DFT results

According to r²SCAN+rVV10, 1T-TaS2 in P-3m1 has a lattice constant a of 3.366 Å and a lattice constant c of 5.943 Å. In experiments on it, a = 3.36, c = 5.9 Å (octahedral coordination).